Q: What does r2SCAN+rVV10 give for SiH3Cl on the bare p(2×2)-reconstructed Si(100) surface with buckled dimers (coverage 0.85 per nm², reacted: split into SiH3 (on Si) and Cl (on Si), 1 Si-Cl bond opened) (remark: this method missed its lab check; other products may be lower)?
A: The reactive adsorption energy E_ads vs. gas-phase adsorbate (more negative = stronger binding) is -2.34 eV.